Simulation summary

GaTi3O6 (space group R3) by SevenNet-l3i5 (machine-learned potential) → lowest zone-centre optic mode frequency (negative when imaginary) 127.6 cm-1
WMoSe4 (space group P-6m2), +3% biaxial strain in the (0001) plane by PBE+D3(BJ) → lowest zone-centre optic mode frequency (negative when imaginary) 26.61 cm-1
cubic perovskite CsCdF3 (space group Pm-3m), +1.2% shear strain between [001] and [110] by DFT (PBE) → lowest zone-centre optic mode frequency (negative when imaginary) 71.20 cm-1, ε∞ (isotropic average) 2.611, isotropically averaged refractive index n(λ → ∞) 1.616
PtW (space group P4/mmm) by PET-OMat-S (machine-learned potential) → lowest zone-centre optic mode frequency (negative when imaginary) 100.5 cm-1
cubic BiLi3 (space group Fm-3m) by DFT (LDA) → lowest zone-centre optic mode frequency (negative when imaginary) 170.0 cm-1
SnZrSr2O6 (space group I4/m) by SevenNet-0 (machine-learned potential) → lowest zone-centre optic mode frequency (negative when imaginary) -84.35 cm-1
chalcopyrite MgSiN2, -2.4% isotropic strain within the (001) plane by CHGNet 0.3.0 (machine-learned potential) → lowest zone-centre optic mode frequency (negative when imaginary) 250.4 cm-1
ordered Sn0.5Ge0.5O2 (space group I-4m2), under uniaxial strain of +2.4% in the [001] direction by rigid-ion Morse (force field) → lowest zone-centre optic mode frequency (negative when imaginary) 196.2 cm-1
GeSb2Te4, free-standing 2D crystal by DFT (LDA) → lowest zone-centre optic mode frequency (negative when imaginary) 36.43 cm-1
Li3SbO4 (space group I4/mmm), +1.6% isotropic strain within the (001) plane by DFT (PBEsol) → lowest zone-centre optic mode frequency (negative when imaginary) -79.25 cm-1, ε∞ (isotropic average) 4.223, isotropically averaged refractive index n(λ → ∞) 2.055
rocksalt LiH, under uniaxial strain of +3% in the [110] direction, other dimensions fixed by PBE+D3(BJ) → lowest zone-centre optic mode frequency (negative when imaginary) 621.7 cm-1
BaPd2 (space group Fd-3m), on the lattice of CaPd2 by DFT (r2SCAN) → lowest zone-centre optic mode frequency (negative when imaginary) 83.55 cm-1